First-principles data

Cu2V2O7 (Fdd2) was studied in DFT-r2SCAN, where its frequency-pressure slope of the highest phonon mode equals 1.9 cm-1/GPa, its mode Grüneisen parameter γ(ω$_{max}$) equals 0.13, its minimum mode Grüneisen parameter γ$_{min}$ (ω ≥ 50 cm-1) equals -3.7 and its volumetric elastic modulus equals 68 GPa. When Cu2V2O7 (phase not stated) is measured, the bulk modulus is 64 GPa.

AlSe (P6$_3$/mmc, #194) was studied in r2SCAN+rVV10, where its energy above the convex hull equals 11 meV/atom, its atomization energy per atom equals 4.04 eV/atom and its theoretical density equals 3.51 g/cm^3.

Within r2SCAN+U and HSE06, GeVF$_5$ (C2/c, #15) is found to have a wavenumber of the most intense infrared band of 490 1/cm, an absolute infrared intensity of the most intense band of 733 km/mol, a sum of infrared (IR) band intensities of 3309 km/mol and a highest infrared-active longitudinal optical mode frequency of 669 1/cm.

Within r2SCAN + SOC, n-type conduction in Sc$_4$Se$_5$S (C2/m, #12) (remark: The undoped crystal's own electrons and holes change the coefficient by 10 μV/K or more up to 10²⁰ per cm³ at 300 K, up to 10²⁰ at 600 K and up to 10²⁰ at 900 K, and the second set's often at heavier doping and lower temperature too. Those values hang on the overlap, and on giving electrons and holes the same relaxation time. r2SCAN can close a real gap. HSE06 gives these bands a gap of 0.40 eV) is found to have a Seebeck coefficient α for a doping density of 1e+18/cm³ at 900 K of -27 uV/K, a Seebeck coefficient α for a doping density of 1e+19/cm³ at 900 K of -30 uV/K, a Seebeck coefficient α for a doping density of 1e+20/cm³ at 900 K of -57 uV/K and a Seebeck coefficient α for a doping density of 1e+21/cm³ at 900 K of -38 uV/K.

Within r2SCAN + SOC, Ag$_2$Sc$_2$TiS$_6$ (P$\bar{3}$1m, #162) (remark: The undoped crystal's own electrons and holes change the coefficient by 10 μV/K or more up to 10¹⁸ per cm³ at 600 K and up to 10¹⁹ at 900 K, and the second set's often at heavier doping and lower temperature too. Those values hang on the gap, and on giving electrons and holes the same relaxation time. r2SCAN usually makes a gap too narrow. HSE06 gives these bands a gap of 1.23 eV) is found to have an a-axis Seebeck coefficient α$_a$ (undoped, T = 600 K) of 158 uV/K, an a-axis Seebeck coefficient α$_a$ (undoped, T = 900 K) of 141 uV/K, a thermoelectric power of the undoped crystal parallel to the c axis at 600 K of 462 uV/K and a thermoelectric power of the undoped crystal parallel to the c axis at 900 K of 415 uV/K.

Within DFT-r2SCAN, AuP (Imma, #74) (temperature: 600 K) is found to have a median v$_g$ of heat-carrying phonons along the κ$_{max}$ direction of 1.8 km/s and a κ-weighted median phonon lifetime for transport along the most conductive direction of 18 ps.

Within HSE06 + SOC, n-type conduction in K$_3$YF$_6$ (P2$_1$/c, #14) is found to have a Seebeck coefficient α for a doping density of 1e+18/cm³ at 600 K of -512 uV/K, a Seebeck coefficient α for a doping density of 1e+19/cm³ at 600 K of -316 uV/K and a Seebeck coefficient α for a doping density of 1e+20/cm³ at 600 K of -138 uV/K.

Ca$_2$Ag$_3$RuO$_6$ (C2/m, #12) was studied in DFT-r2SCAN, where its u$_{rms}$(Ag) along a at 298 K equals 0.147 Å, its RMS atomic displacement (Ag, b axis, 298 K) equals 0.145 Å, its r.m.s. amplitude of thermal vibration of Ag along the c-axis at T = 298 K equals 0.085 Å, its u$_{rms}$(Ca) along a at 298 K equals 0.078 Å, its RMS atomic displacement (Ca, b axis, 298 K) equals 0.079 Å and its r.m.s. amplitude of thermal vibration of Ca along the c-axis at T = 298 K equals 0.121 Å.

Within DFT-r2SCAN, Zr$_4$GaN$_2$ (Cmcm, #63) is found to have an a-axis plasma energy of 4.6 eV, a Drude plasma frequency along b of 2.3 eV and a plasma energy along the c axis of 2.3 eV.

Cu$_2$ZnSiTe$_2$Se$_2$ (Fmm2, #42) was studied in HSE06 + SOC, where its a-axis Seebeck coefficient α$_a$ (undoped, T = 600 K) equals 8 uV/K, its a-axis Seebeck coefficient α$_a$ (undoped, T = 900 K) equals -17 uV/K, its intrinsic b-axis thermopower at 600 K equals -668 uV/K, its intrinsic b-axis thermopower at 900 K equals -479 uV/K, its thermoelectric power of the undoped crystal parallel to the c axis at 600 K equals -286 uV/K and its thermoelectric power of the undoped crystal parallel to the c axis at 900 K equals -257 uV/K.

CsH$_3$P$_2$O$_6$ (P$\bar{1}$, #2) was studied in DFT-r2SCAN, where its Cs phonon band center equals 51 1/cm, its H phonon band center equals 1460 1/cm, its P phonon band center equals 584 1/cm and its O phonon band center equals 478 1/cm.

Within DFT-r2SCAN, CuAuGa$_2$O$_4$ (P$\bar{6}$m2, #187) is found to have an average longitudinal optical (LO) phonon energy of 69 meV.